Simulation summary

KGaH2 (space group Cmcm), electrons by HSE06 + spin-orbit coupling → Seebeck coefficient at 900 K (doping 1e+18 per cm³) -506 μV/K, Seebeck coefficient at 900 K (doping 1e+19 per cm³) -312 μV/K, Seebeck coefficient at 900 K (doping 1e+20 per cm³) -147 μV/K
BiN$_2$F$_5$ (space group Immm), electrons by HSE06 + spin-orbit coupling → Seebeck coefficient at 900 K (doping 1e+18 per cm³) -706 μV/K, Seebeck coefficient at 900 K (doping 1e+19 per cm³) -508 μV/K, Seebeck coefficient at 900 K (doping 1e+20 per cm³) -312 μV/K, Seebeck coefficient at 900 K (doping 1e+21 per cm³) -137 μV/K